Calculated properties

## CuAu-type InGaAs₂, As vacancy defect adjacent to H at an interstitial site, In and Ga in alternate (001) planes (the real alloy is mostly random), charge 0, atom: In with 3 As at 2.67 to 2.78 Å and 1 In at 2.97 Å, 2.2 Å from the defect
r²SCAN ΔSCF results
remark: such values missed their lab check, which had only other elements; one k-point can split like atoms by about 0.3 eV
core-level In 3d binding-energy shift (relative to the perfect crystal): -0.15 eV
initial-state part of the In 3d shift (relative to the perfect crystal): -0.03 eV
final-state (screening) part of the In 3d shift (relative to the perfect crystal): -0.12 eV

## otherwise H-covered Ge(110), reaction Si2H5* → SiH* + SiH4(g) (elimination from an adsorbed fragment; the group's SiH3 leaves with one of its own H atoms) at two bonded surface atoms (Ge-Si2H5 and Ge-H), 1.36 nm² cell
HSE06-D3(BJ)//r²SCAN+rVV10 results
remark: not checked against measurements
reaction energy (to the separated products): 2.08 eV
reaction energy (to the adsorbed products, before desorption): 1.76 eV
desorption energy of the gaseous product: 0.32 eV

## zincblende aluminum phosphide, substitutional Ti on the Al site, charge +1, no free-carrier scattering
PBEsol (partly with r²SCAN force constants) + T-matrix and Boltzmann transport results
remark: the same calculation in r2SCAN missed its lab check on dopants that give free carriers; the defect's scattering is probably a little low
lattice thermal conductivity at 300 K (1e17 defects/cm³): 82.6 W/(m K)
lattice thermal conductivity at 300 K (1e18 defects/cm³): 81.7 W/(m K)
lattice thermal conductivity at 300 K (1e19 defects/cm³): 74.6 W/(m K)
lattice thermal conductivity at 300 K (1e20 defects/cm³): 47.7 W/(m K)
lattice thermal conductivity at 300 K (1e21 defects/cm³): 19.4 W/(m K)

## H_i defect in amorphous In-Ga-Zn oxide, cation ratio In:Ga:Zn = 3:2:1, 174-atom sample no. 8, Fermi level at the conduction band minimum, against ½H2
HISS results
remark: a learned potential made the glass; the activation energy is too high, to judge by measurements
lowest formation energy plus long-range migration barrier (charge +1): 0.57 eV

## clean Ge0.875Sn0.125(001)-2×1, strained to the lattice of Ge (−1.9%), reaction Si2H6(g) → Si2H5* + H* (dissociative adsorption) at the two atoms of one dimer (bare Ge and bare Ge), 2.56 nm² cell
rev-vdW-DF2//r²SCAN+rVV10 results
remark: r2SCAN+rVV10 missed its lab check on barriers; one random arrangement of the alloy
activation barrier (from the adsorbed state): 0.61 eV
transition-state energy (relative to the separated reactants): 0.16 eV
reverse barrier: 1.49 eV
overall barrier (largest rise from any state to a later one): 0.61 eV

## the gas-phase dissociative electron attachment e⁻ + PtOCl2 → PtOCl + Cl⁻
r²SCAN-D4//ωB97X-D3(BJ) results
remark: not checked against measurements; a ground state's spin is unsure
thermochemical threshold energy at 0 K: -1.24 eV

## amorphous SiO2 with 4.1 OH per nm², band of the O-H stretch of hydrogen-bonded OH bonded to Si (the 2nd highest in wavenumber of 3 such; one mode per cell) at the reacting site after the step O-H* + Hf(NEtMe)4 → O-Hf(NEtMe)3* + HNEtMe, 1.5 nm² cell
rev-vdW-DF2 results
remark: one small patch, and a learned potential made the glass; the product may have lower forms
mean length of the stretching bonds: 0.997 Å

## hexagonal La2O3 (P-3m1), Y on La's site next to a vacancy of La, in the lowest form on its migration path
DFT (r2SCAN) results
remark: a rival form or path lies close; an unsure charge correction; not checked against measurements
relaxation volume (charge -3, Fermi level at the valence band top): 2.4 Å³
relaxation volume (charge -3, Fermi level at the conduction band bottom): 1.5 Å³

## gas-phase transition state [WF₆···SiH(OSiH₃)₃]‡ leading to W(Si(OSiH₃)₃)F₅ + HF, singlet path; second reactant: a molecular model of a hydride; surface modeled: silica
ωB97X-D3(BJ) results
H-F distance (forming bond): 1.15 Å
H-F Mayer bond order (forming bond): 0.40

## amorphous In-Ga mixed oxide with a molar In-to-Ga ratio of 3:1, O atom (bonded to 2 In and 1 Ga; 2.83 Å from the defect) at an O vacancy holding two H (charge +2; as one H on metal and a hydroxyl; the missing O was bonded to 1 In and 2 Ga; nearest metals In at 1.8 Å, Ga at 1.8 Å, Ga at 2.7 Å, Ga at 2.9 Å and Ga at 3.5 Å)
DFT (r2SCAN) results
remark: not checked against measurements; a learned potential made the glass; without the cell's charged background, about 0.2 eV higher per unit of positive charge; with the core hole its sign may differ
initial-state O 1s binding-energy shift (relative to its element's mean in the defect-free film): -0.46 eV
initial-state O 1s binding-energy shift (relative to the same atom without the defect): 0.14 eV

## 4H-silicon carbide, substitutional O on the C site adjacent to substitutional O on the C site, 4H polytype, charge 0, on the C site with 4 Si at 1.88 to 1.90 Å, atom: Si with 1 O at 1.67 Å, 2 C at 1.87 to 1.89 Å and 1 Si at 2.33 Å, 1.6 Å from the defect
DFT (r2SCAN) results
Bader charge of Si (ground state): 1.89 e
change in the Bader charge of Si (from the perfect crystal): -0.85 e

## H abstraction from adsorbed SiHOC(CF₃)(CHC(CF₃)(O)), giving SiOC(CF₃)(CHC(CF₃)(O))* + H*, on Ir(111)
RPBE//rev-vdW-DF2 results
activation barrier from the adsorbed reactant: 0.28 eV

## HfO2 (Pca21), Si on Hf's site next to interstitial H, charge +1, C1 symmetry, local vibrational mode: the highest of 2, mainly a stretch of O-H
DFT (r2SCAN) results
remark: rough, as the stretch pulls hard on its neighbours
isotope shift of the harmonic wavenumber (D in place of the defect's H): -940.5 cm-1
harmonic H/D wavenumber ratio (D in place of the defect's H): 1.375
isotope shift of the harmonic wavenumber (¹⁸O in place of ¹⁶O at an O 0.98 Å from the defect's H): -10.6 cm-1

## Ga(OH)₂(H₂O)–NH₂ + H2O (aqueous Ga–N cleavage, GaN cluster model), 3 further explicit waters, in pure water, hydrolysis
r²SCAN-D4/SMD//B3LYP-D4 results
remark: this method missed its lab check; the change with temperature is unreliable; the metal has fewer neighbors than in many solids, so may react far more easily than its film; the metal may hold too few waters; ωB97M-V's barriers on metals are below measured ones
log10 of the Eyring rate per bond in s⁻¹ (80 °C, in pure water): 5.7
log10 of the Eyring rate per bond in s⁻¹ (160 °C, in pure water): 5.5

## carbon (Fd3̄m, cubic), As on a lattice site adjacent to a monovacancy, charge +1, spin 1, about D3d symmetry, nucleus: C with 3 C at 1.51 to 1.54 Å and 1 As at 2.02 Å, with the most spin, mean of 6 alike
hybrid DFT (HSE06) results
principal ¹³C hyperfine value (smallest in size): 17.9 MHz
principal ¹³C hyperfine value (middle in size): 18.1 MHz
principal ¹³C hyperfine value (largest in size): 53.3 MHz
core-polarization part of the isotropic ¹³C hyperfine coupling: -13.6 MHz

## gas-phase dissociative electron attachment e⁻ + SH(OEt) → SH⁻ + OEt
ωB97M-V//ωB97X-D3(BJ) results
remark: not checked against measurements; a structure keeps a stray imaginary mode
thermochemical threshold energy at 0 K: 0.26 eV